Computed values

compound & space group & system & functional & remark & result \\
\hline
Er$_{2}$Ni$_{2}$Al & Immm & V at infinite dilution & r2SCAN & it replaces Al; 4f moments left out & solution enthalpy at the solid solubility limit 0.69 eV; ΔV on adding the solute 1.6 Å³ per solute atom; impurity moment μ$_{imp}$ 2.1 μB \\
GaCrTeO$_{6}$(1 0 0) slab & P4$_{2}$nm & 3 O termination above GaCrTe & r²SCAN+U & - & O surface-atom displacement along the outward normal, referenced to the slab center 0.10 Å \\
AgPtO2 & P2/m & N on O's site, site 2m at 0.27 0 0.37, in equilibrium with the phases into which the crystal would decompose & r²SCAN with HSE06 band edges & further charges may be stable & formation energy (charge -1, Fermi level at VBM) 3.58 eV \\
Ba$_{2}$Zn$_{2}$B$_{6}$O$_{13}$(0 0 1) slab & P$\bar{1}$ & O termination above Zn, from the bulk band edges & r2SCAN & - & VBM depth below vacuum 6.88 eV \\